Simulation summary

At the TM level, CsNa2TaS4 (100) [I-42m] (d_slab = 10.8 Å) (remark: doubtful: it includes the strain energy of another functional's geometry) shows a surface energy per unit area of 0.30 J m-2.
At the SevenNet-0 (machine-learned potential) level, the (11-20) surface of Mg2Pd3Sn3 [P63/mcm] (7.9 Å film) shows a surface energy per unit area of 0.97 J m-2.
According to HSE, RhPdO2 (10-10) [R-3m] (d_slab = 3.5 Å) (remark: doubtful: it includes the strain energy of another functional's geometry) has a surface energy per unit area of 1.69 J m-2.
At the GGA-PBEsol level, the (11-20) surface of CdS [R3m] (10.3 Å film) shows a surface energy per unit area of 0.42 J m-2.
According to HISS, NbMnCoGa (110) [F-43m] (d_slab = 6.2 Å) (remark: doubtful: it includes the strain energy of another functional's geometry) has a surface energy per unit area of 0.66 J m-2.
At the rev-vdW-DF2 level, FeAs4 (001) [C2/m] (d_slab = 18.6 Å) (remark: doubtful: it includes the strain energy of another functional's geometry) shows a surface energy per unit area of 1.31 J m-2.
According to HSE, Pt2CuIn4 (11-20) [R-3m] (d_slab = 6.4 Å) (remark: doubtful: it includes the strain energy of another functional's geometry) has a surface energy per unit area of 0.90 J m-2.
According to PET-MAD-S 1.6 (machine-learned potential), the (100) facet of barium molybdate (BaMoO4) [P2_1/m] (d_slab = 13.8 Å) has a surface energy per unit area of 0.41 J m-2.
At the N12 level, Cd6Se5Te (10-10) [P31m] (d_slab = 13.1 Å) (remark: doubtful: it includes the strain energy of another functional's geometry) shows a surface energy per unit area of 0.20 J m-2.
At the HSE03 level, ordered Zr1.5Ti0.5MoN3 (100) [C2/m] (d_slab = 15.5 Å) (remark: doubtful: it includes the strain energy of another functional's geometry) shows a surface energy per unit area of 2.04 J m-2.
At the GGA-PBEsol level, the (100) facet of indium tantalate (InTaO4) [Cmmm] (d_slab = 16.9 Å) shows a surface energy per unit area of 2.18 J m-2.
At the r²SCAN level, the (110) surface of LaInOSe2 [Aem2] (5.3 Å film) shows a surface energy per unit area of 0.55 J m-2.